DFT results

We ran harmonic transition-state theory on RPBE//rev-vdW-DF2 on the reaction Ru(acac)2(CO)2* + O* → Ru(acac)(CO)2* + CH3C(O)2CHC(CH3)O* on Ru(0001) (acac: acetylacetonate) (remark: only an estimate, as no saddle converged) and found that its 200 °C forward rate constant per site at unit coverages, log10(k/s⁻¹) is 5.0, its 300 °C forward rate constant per site at unit coverages, log10(k/s⁻¹) is 6.6, its 400 °C forward rate constant per site at unit coverages, log10(k/s⁻¹) is 7.6 and its log10(k_rev/s⁻¹) at 300 °C, per site at unit coverages is 8.4.

When HF-mediated Si–N bond cleavage in the Si(NH2)F2-NH2 cluster model of SiN_x in water (1 M etchant, 3 more waters treated explicitly, associative channel) is calculated with LC-ωPBE-D3(BJ)/SMD//B3LYP-D4 (remark: this method missed its lab check; the change with temperature is unreliable; ωB97M-V's Si-N barriers are far below those from measured etch rates), the common logarithm of the transition-state theory (TST) rate per bond per second in 1 molar etchant at 80 °C is 4.3.

We ran r²SCAN-D4//ωB97X-D3(BJ) on the gas-phase reaction Al(CH3)3 + Si(OH)(CH3)(OSiH3)2 → Al(OSi(CH3)(OSiH3)2)(CH3)2 + CH4 (second reactant: a molecular model of a silanol beside a methyl; surface modeled: a low-k organosilicate) (remark: not checked against measurements; the new group bends back onto the metal, which a surface may not allow) and found that its ΔH of reaction at 298 K is -186.4 kJ/mol.

When the reaction CCN* → C2* + N* on Al-terminated γ-TiAl(110) is calculated with r²SCAN+rVV10//rev-vdW-DF2 (remark: the same calculation in rev-vdW-DF2 missed its lab check; the slab's lower magnetic state isn't used), the reaction barrier measured from the adsorbed reactant is 0.54 eV.

We ran LAK on r²SCAN geometries on an In atom (bonded to 5 O; 3.96 Å from the defect) at an O vacancy holding one H (charge +1; as H on metal; the missing O was bonded to 1 In, 1 Ga and 1 Zn; nearest metals Ga at 1.8 Å, In at 2.3 Å, Zn at 2.6 Å, Ga at 3.3 Å and Zn at 3.5 Å) in a-InGaZnO (In:Ga:Zn = 2:1:1) (remark: such values missed their lab check, which had only other elements; a learned potential made the glass) and found that its ¹¹⁵In nuclear quadrupole coupling constant (C_Q) is -345 MHz.

When S segregated at the Σ7 (321)[-111] symmetric tilt grain boundary in fcc Rh (Γ = 1/0.81 atoms/nm²) is calculated with RPBE (remark: only its sign in r2SCAN was checked against measurements; a lower, rearranged form isn't counted), the Rice-Wang change in cleavage work per impurity atom (negative when embrittling), impurity left in place on cleavage is -1.80 eV.

When the Si-N cleavage reaction in silicon nitride wet etching by aqueous HF2⁻ (model cluster Si(NH2)2F-NH2) (1 M etchant, 3 more waters treated explicitly, associative channel) is calculated with LC-ωPBE-D3(BJ)/SMD//B3LYP-D4 (remark: this method missed its lab check), the G(reactant complex) − G(separated reactants) at 25 °C is 32.6 kJ/mol, the G(TS1) − G(separated reactants) for Si–F formation at 25 °C is 41.6 kJ/mol, the ΔG for forming the first intermediate, an adduct, from the separate reactants at 25 °C is -29.5 kJ/mol, the ΔG(separated reactants → adduct Int2) at 25 °C is -30.2 kJ/mol, the free energy of the second transition state (Si–N bond breaking) relative to the isolated reactants at 25 °C is -1.9 kJ/mol and the product-complex free energy at 25 °C, referenced to the free reactants is -62.5 kJ/mol.

When an interstitial O2 molecule in amorphous In-Ga-Zn oxide (In:Ga:Zn = 1:3:6) (at a site beside a void where it rests at charge 0 as a triplet O2 molecule, with O bonded to Zn at 2.32 Å, and O bonded to no metal) is calculated with HISS (remark: a learned potential made the glass; not checked against measurements, and a related check on crystals missed; one site in one model; includes a lasting rearrangement of the glass), the effective correlation energy U_eff is 0.59 eV.